Simulation summary

crystal; symmetry; system; theory; remark; result
rhombohedral perovskite LAO; -; Ca replacing La, in its lowest form at each charge; DD-r²SCAN; not checked against measurements; donor level (0/+1) above E_v 0.53 eV
atomistic model 3 of SiO2 on the (001) surface of silicon; -; "O atom (bonded to 2 Si at 1.61 to 1.65 Å with an angle of 162°; 4.6 Å from the defect's centre; 0.6 Å into the amorphous SiO2 from the interface) at a Si vacancy with added H (charge +1; 3.1 Å into the Si from the interface) in a stack"; r²SCAN ΔSCF on HSE06 geometries; "atoms' shifts narrowly missed their lab check; one small model of the interface; atoms move off their sites"; O 1s core-level shift with respect to the mean binding energy in the interior of a-SiO2 without the defect 0.18 eV
bilayer of GaSe-type Ga2SSe (S-Ga-Ga-Se from the bottom) on H-MoTe2 in AbA BaaB stacking; -; sites lettered from the bottom, anions in capitals, strained to a common lattice; optB86b-vdW; not checked against measurements; "VBM energy with the top-side vacuum level set to zero -4.898 eV; conduction band minimum relative to the top vacuum level -3.909 eV"
InGaZnO4 with an amorphous structure; -; "Ga atom (bonded to 5 O; 2.67 Å from the defect) at interstitial H (charge -1; as a hydroxyl; nearest metals Ga at 2.6 Å, Ga at 2.7 Å, In at 2.9 Å, Ga at 3.0 Å and Ga at 3.4 Å)"; r2SCAN; "not checked against measurements; a learned potential made the glass; metals trap two of the electrons, and in HSE06 such forms are almost never as stable as charge +1; includes a lasting rearrangement of the glass; without the cell's charged background, about 0.2 eV higher per unit of positive charge; with the core hole its sign may differ"; "initial-state ΔBE(Ga 1s) vs. the Ga mean in the defect-free film -0.05 eV; initial-state contribution to the Ga 1s binding energy shift, referenced to the same atom with no defect present 0.20 eV"
hydrolysis of the Si–O bond of Si(OH)3-OH in aqueous solution; -; 6 further explicit waters, in pure water, associative path; ωB97M-V/SMD//B3LYP-D4; this method missed its lab check; "gas-phase electronic energy term in the Gibbs free energy barrier ΔG‡ at 25 °C 0.8 kJ mol⁻¹; solvation part of ΔG_act (continuum model, T = 25 °C) 16.7 kJ mol⁻¹; zero-point correction to the Gibbs free energy barrier at 25 °C 8.6 kJ mol⁻¹; thermal correction to ΔH‡ at 25 °C (ZPE not included) -6.8 kJ mol⁻¹; entropic contribution (−TΔS‡) to the Gibbs free energy of activation at 25 °C 60.1 kJ mol⁻¹"
monoclinic HfO2; P21/c; W on Hf's site next to a vacancy of Hf, charge -3, spin 1/2, about C1 symmetry, nucleus: Hf with 7 O at 2.04 to 2.23 Å, 3.44 Å from the atom with the most spin; PBEsol on HSE06 geometries; "hardly checked against measurements for such a metal; the isotropic part lacks core polarization"; "¹⁷⁷Hf isotropic hyperfine parameter a_iso 17.0 MHz; ¹⁷⁷Hf dipolar HFC A_dip (A∥ = A_iso + 2A_dip) 0.49 MHz"
amorphous Ga-Zn oxide (Ga:Zn = 1:2); -; "Zn atom (with a share of the trapped electrons; neighbours O at 1.93, 2.03 and 2.35 Å; nearest metal Zn at 2.45 Å; 1.66 Å from the defect) at an O vacancy holding one H (charge -1; as H on metal; the missing O was bonded to 1 Ga and 3 Zn; nearest metals Zn at 1.7 Å, Ga at 1.9 Å, Zn at 1.9 Å, Zn at 2.0 Å and Zn at 3.5 Å)"; HSE06 on r²SCAN geometries; "such values missed their lab check; a learned potential made the glass; it may ionize in a larger cell; metals trap two of the electrons, and in HSE06 such forms are almost never as stable as charge +1"; "⁶⁷Zn quadrupole coupling C_Q (eQV_zz/h) 32.3 MHz; asymmetry η_Q of the quadrupole coupling tensor 0.45"
α-quartz SiO2(10-10) with 7.6 vicinal silanols per nm², after replacing 2.3 OH per nm² by Cl; -; 1.31 nm² cell; rev-vdW-DF2//r²SCAN+rVV10; -; shift of the vacuum level from the unmodified surface, relative to the potential deep in the slab -0.19 eV